DFT results

otherwise hydrogen-saturated 2×1 silicon (001) surface, band of the antisymmetric Si-H stretch of SiH3 bonded to Si (2 modes per cell) at the reacting site after the step Si2H6(g) → Si2H5* + H* (at the two atoms of one dimer (bare Si and bare Ge)), computational cell 2.4 nm² in area | r2SCAN+rVV10 (remark: the product may have lower forms) | average length of the bonds undergoing the stretching vibration 1.485 Å | axial component of the bond's Cartesian interatomic force constant 16.6 eV/Å²
SiO2(0001) (α-quartz, 9.7 geminal SiOH/nm²), etch step (*O)2SiF2 + CHF3(g) → (*O)SiF3 + *OCHF2 (CHF3 breaking the Si-O back bond), simulation box with 1.44 nm² in-plane area | r2SCAN+rVV10 | Δμz per cell (surface with adsorbed products − initial surface, z pointing out of the surface) -0.21 e Å
4-formula-unit SrTiO3 perovskite supercell with 1 La substituted for Sr and 1 Al for Ti, (110) epilayer commensurately strained on SrRuO3, most stable atomic arrangement identified, sp. gr. P1 | HSE06 on r2SCAN+rVV10 geometries (remark: not checked against measurements; for one orientation of the dopants; its symmetry isn't settled) | theoretical band gap 3.46 eV
HBr adsorbed on bare TiN(100), coverage 0.86 per nm², reacted: split into Br (on Ti) and H (on Ti), 1 Br-H bond opened | r2SCAN+rVV10 (remark: this method missed its lab check; other products may be lower) | reaction energy for chemisorption from the gas, with reaction at the surface (negative = exothermic) -1.90 eV
gas-phase dissociative electron attachment e⁻ + GeMeI2 → GeMeI⁻ + I | r2SCAN-D4//ωB97X-D3(BJ) (remark: not checked against measurements) | minimum energy thermochemically required for the reaction at 0 K 0.30 eV
low-density amorphous InGaZnO4 (4.75 g/cm³), O atom (bonded to 1 In, 1 Ga and 1 Zn; to 1 In, 1 Ga and 2 Zn without the defect; 2.56 Å from the defect) at an O vacancy (charge 0; the missing O was bonded to 1 In, 1 Ga and 1 Zn; nearest metals In at 1.6 Å, Ga at 1.7 Å, Zn at 1.8 Å, In at 3.7 Å and Zn at 4.0 Å) | r2SCAN meta-GGA (remark: such values missed their lab check; a learned potential made the glass; the sign means little, as η is near 1) | ¹⁷O NMR quadrupolar coupling parameter C_Q -4.74 MHz | electric field gradient asymmetry parameter 0.94
CrB-type strontium monogermanide, with b the longest axis and c the shortest | RPBE + Boltzmann transport with electron-phonon scattering (remark: the same calculation in r2SCAN missed its lab check) | a-axis phonon-limited resistivity at 295 K 39.9 uOhm cm | electron-phonon resistivity at 295 K along [010] 93.3 uOhm cm | phonon-limited electrical resistivity along c at 295 K 22.9 uOhm cm | phonon-limited resistivity 3/Tr(σ) at 295 K 37.7 uOhm cm | electron mean free path λ at 295 K, from the ρλ product and the phonon-limited resistivity 8.79 nm
an O vacancy near the interface of amorphous HfO2 on amorphous InGa3Zn2O8, 5.5 Å into the amorphous HfO2 from interface 2, total charge 0, reaction: the O vacancy + H2 → 2 H on its cations | HSE06 hybrid DFT (remark: one path at one site in one model; the start was held apart, and is no minimum; the H2 is bound to the site; may include a change elsewhere in the stack; the path dips below its start; not checked against measurements) | energy of the initial state with respect to the neutral site plus free H2 0.81 eV
TiAl (space group P4/mmm), randomly placed Al vacancies, 2.9 per 100 lattice sites, or 6% of the Al sites | r2SCAN on PBEsol geometries | density of states at the Fermi level 0.81 states/(eV atom)
amorphous mixed oxide of indium, gallium and zinc in the atomic proportions 3:1:1, O atom (of a hydroxyl; neighbours Ga at 2.15 Å (which has 5 O), In at 2.16 Å (5 O); H at 0.967 Å; 0.97 Å from the defect) at interstitial H (charge +1; as a hydroxyl; nearest metals Ga at 2.6 Å, In at 2.6 Å, In at 2.6 Å, In at 3.0 Å and Zn at 3.2 Å), spectral broadening 1 eV, measured ZnO peak used as the energy calibration standard | LAK with a full core hole on r2SCAN geometries (remark: not checked against measurements; a learned potential made the glass) | O K-edge XAS peak cross-section (1st of 2 peaks) 1.11 Mb | O K-edge XANES peak height (absolute cross section, 2nd of 2 peaks) 0.68 Mb
Al/Rh-terminated (110) face of RhAl with one tin atom substituted at a top-layer aluminum site | BEEF-vdW on rescaled rev-vdW-DF2 geometries (remark: the same calculation in rev-vdW-DF2 missed its lab check on pure metals) | substitution energy referenced to solid α-Sn and solid Al -0.02 eV | ΔE_seg (this site minus the equivalent site at 4.3 Å depth) -2.16 eV
pristine Rh(111), surface Rh atom (bonded to 9 Rh, and to O of the adsorbate; level with the adsorbate-free surface's top heavy atom) beside intact adsorbed RuO4, θ = 1.01 nm⁻² | PBEsol ΔSCF on r2SCAN+rVV10 geometries (remark: its lab check passed, but had no case like this; partly dissociated, with a bond stretched by over 18%; at best metastable, as a reacted form is lower) | Rh 3d5/2 core-level binding energy (CLBE, Fermi-level reference, aligned to one measured peak) 306.79 eV | Rh 3d5/2 chemical shift referenced to the substrate's own Rh 3d5/2 line -0.43 eV